orthorhombic ordered Sn0.875Ge0.125O2(100) surface [Immm] (outermost layer 4 O, subsurface Sn7GeO8, from the bulk band edges) was studied in HSE06 hybrid DFT, where its ionization potential equals 9.09 eV. Within r2SCAN+rVV10 with HSE06 band edges, Mo vacancy in MoTe2 [P-6m2] (site 2h at 1/3 2/3 0.32) (remark: further charges may be stable) is found to have a PL FWHM (300 K, hole capture, initial charge -1) of 0.17 eV. Sb on Si's site next to a vacancy of Si in zinc-blende SiGe [F-43m] (an ordered alloy) was studied in HSE06 hybrid DFT (remark: Sb_Si–v_Si(0) can rearrange into a lower defect; Sb_Si–v_Si can rearrange into a lower defect; another spin is within 0.1 eV), where its net spin moment at charge 0 equals 1 μB. The point defect As_Ge in trigonal Sr3Al3Ge2SbO14 [P321] (at the chemical potential limit most favorable to the defect) was studied in r2SCAN with HSE06 band edges, where its formation energy at the VBM for charge state +1 equals -2.83 eV, its formation energy at the VBM for charge state 0 equals 1.70 eV and its formation energy at the VBM for charge state -1 equals 5.33 eV.